DFT results

[MACE-MPA-0 (machine-learned potential)] Ta₂Nb₂CN₃ (C2/m, monoclinic) (remark: without LO-TO splitting): highest zone-center phonon = 655 cm-1
[SCAN] Fe₅PtNi₄ (Pmmm, orthorhombic), Co substitutional on Ni (CoNi) (next to 8 Fe, 3 Ni and 1 Pt), x_Co = 25%: density of states within about 0.4 eV of the Fermi level = 0.667 states/eV per atom, spin polarisation near the Fermi level = -56.97 %, net spin moment of the cell = 18.84 μB, largest spin moment on one atom = 3.065 μB
[HSE06@PBE] SnSiGe2 (I-42d): computed smallest direct gap = 1.037 eV
[PBEsol] Pt₆Ag₅Au (I4/mmm, tetragonal): computed band gap = 0.00 eV
[r2SCAN] AgGaNBr (R3m), (11-20) surface, 6.6 Å film: ionization potential = 5.89 eV
[PET-OMAD-S+D3(BJ) (machine-learned potential)] Al2CS (R3m): formation energy = -0.48 eV/atom
[r²SCAN+rVV10] ordered W₀.₅Mo₀.₅Te₂ (Cm, monoclinic), 2D form, 3L: cleavage energy = 0.36 J/m2
[PBEsol] Co₂Sb (P4/nmm, tetragonal): density of states within about 0.2 eV of the Fermi level = 1.447 states/eV per atom, spin polarisation near the Fermi level = -49.77 %, shear modulus (Hill average) = 55.19 GPa, Young's modulus (Hill average) = 146.0 GPa, elastic constant C11 = 186.4 GPa, elastic constant C12 = 84.20 GPa